{"formula": "Th6Mn23-type Fe23Zr6", "xc": "r2SCAN", "largest atomic moment [μB]": 2.81, "magnetisation [T]": 1.45, "size of the spin polarisation at Fermi level [%]": 33, "lead of parallel spins over the best other order [meV per magnetic atom]": 63}
{"formula": "CaO4Y", "sg": "Cm", "xc": "r2SCAN", "largest atomic moment [μB]": 0.31, "magnetisation [T]": 0.00, "lead of parallel spins over the best other order [meV per magnetic atom]": -2}
{"formula": "HfN7Ti6", "sg": "R-3", "xc": "r2SCAN", "energy of formation [eV/atom]": -1.92}
{"formula": "AsPtS", "sg": "P2_13", "xc": "HSE06", "calculated band gap [eV]": 0.00}
{"formula": "Rb2HfF6", "sg": "P-3m1", "xc": "r2SCAN", "shear modulus [GPa]": 15, "Young's modulus [GPa]": 38}
{"formula": "(20-1) Ge2PdTb2 surface", "sg": "C2/m", "xc": "r2SCAN", "surface energy [J/m2]": 0.95}
{"formula": "HfPTi", "sg": "Pnma", "xc": "r2SCAN", "density [g/cm³]": 8.87, "energy above competing phases [meV/atom]": -83, "cohesive energy [eV/atom]": 6.02, "states at Fermi level [per eV per atom]": 0.72}
{"formula": "(11-1) GeHgNa surface", "sg": "P2_1/c", "xc": "LDA", "work function [eV]": 3.89}